crystal & space group & case & theory & result \\
\hline
rhombohedral PbSi₄CGe₄ & R3m, #160 & - & rev-vdW-DF2 & electronic DOS in a window of about ±0.2 eV centered on the Fermi energy 0.237 states/eV per atom \\
MgFBr & P63/mmc & +2.4% uniaxial strain along [1-100] & HSE06 & calculated lowest direct band-gap energy E_dir 5.151 eV \\